## CaHfIrZn (F-43m)
GGA-PBEsol results
length of lattice vector a: 6.641 angstrom
density ρ: 10.80 g cm⁻³
average nearest-neighbor distance ⟨dNN⟩: 2.876 angstrom
shortest interatomic contact: 2.876 angstrom